crystal  case  functional  remark  ⁹³Nb quadrupole coupling constant e²Qq/h [MHz]
m-HfO₂  interstitial oxygen next to a niobium substitutional on hafnium, charge -2, spin 1/2, about C1 symmetry, nucleus: Nb with 8 O at 2.03 to 2.37 Å, part of the defect and with the most spin  DD-PBE0 on HSE06 geometries  not checked against measurements  79.2